{"compound": "amorphous InGaZnO₄", "system": "In atom (bonded to 6 O; 3.93 Å from the defect) at an O vacancy (charge 0; the missing O was bonded to 1 In and 3 Zn; nearest metals In at 1.5 Å, Zn at 2.0 Å, Zn at 2.1 Å, Zn at 2.2 Å and Ga at 3.9 Å)", "method": "r2SCAN", "remark": "such values missed their lab check, which had only other elements; a learned potential made the glass", "nuclear quadrupole interaction constant C_Q(¹¹⁵In) [MHz]": -112, "EFG asymmetry parameter η": 0.67}